{"compound": "Sc₂Zr₂O₇", "space_group": "C2/m", "method": "LDA", "calculated minimum direct band gap [eV]": 4.352}
{"compound": "Fr₂Na₃Br₅", "space_group": "C2/m", "system": "(010) surface, 7.0 Å film", "method": "HSE06", "calculated minimum direct band gap [eV]": 4.522}
{"compound": "ZnO", "space_group": "R3m", "system": "(11-20) surface, 6.4 Å film", "method": "HISS", "calculated minimum direct band gap [eV]": 3.855, "experiment": "bulk ZnO (P63mc): band gap = 3.2 eV (300 K)"}
{"compound": "InGa₃N₂Sb₂", "space_group": "Cm", "system": "(010) surface, 7.6 Å film", "method": "HSE06", "calculated minimum direct band gap [eV]": 1.366}
{"compound": "Sr₂SnO₂S₂", "space_group": "C2/m", "system": "(010) surface, 5.7 Å film", "method": "HSE06", "calculated minimum direct band gap [eV]": 2.531}
{"compound": "Ruddlesden-Popper Sr₂TiO₄", "space_group": "I4/mmm", "method": "MS-B86bl", "calculated minimum direct band gap [eV]": 2.588}
{"compound": "Ga₄AlPSb₄", "space_group": "R3m", "system": "(11-20) surface, 6.4 Å film", "method": "HSE06", "calculated minimum direct band gap [eV]": 0.845}
{"compound": "MgBe₂S₃", "space_group": "Cc", "method": "PBEsol+D3(BJ)", "calculated minimum direct band gap [eV]": 3.197}